{"compound": "gallium nitride", "system": "Mn at the Ga position paired with a F interstitial defect, charge -1, spin 2, about Cs symmetry", "method": "PBEsol on HSE06 geometries", "total fluorine spin population [electrons]": 0.02, "total gallium spin population [electrons]": 0.12, "total manganese spin population [electrons]": 3.54, "total nitrogen spin population [electrons]": 0.31}